Computed values

HfZrO4 (Pc, no. 7), Si_Hf-V_O pair, polar orthorhombic phase, Hf and Zr in alternate (001) planes, charge -1, spin 1/2, on the O site with 2 Hf and 1 Zr at a mean 2.11 Å, about C1 symmetry, nucleus: O with 1 Hf at 2.02 Å and 2 Zr at 2.03 to 2.10 Å, 3.1 Å from the atom with the most spin; HSE06 hybrid DFT; ¹⁷O HFC principal value Aii (lowest in magnitude): -10.5 MHz; principal component of A(¹⁷O) with the second-largest magnitude: -10.5 MHz; oxygen-17 hyperfine interaction tensor eigenvalue farthest from zero: -14.3 MHz; A_iso^core(¹⁷O): 0.65 MHz
α-Al2O3 (R-3c, no. 167), Cl_O-Y_Al pair, charge 0, spin 1/2, about C1 symmetry, nucleus: O with 4 Al at 1.86 to 1.99 Å, 3.13 Å from the atom with the most spin; HSE06 hybrid DFT (remark: this charge is never the stable one); ¹⁷O HFC principal value Aii (lowest in magnitude): -46.6 MHz; principal component of A(¹⁷O) with the second-largest magnitude: -46.9 MHz; oxygen-17 hyperfine interaction tensor eigenvalue farthest from zero: -53.5 MHz; A_iso^core(¹⁷O): 0.73 MHz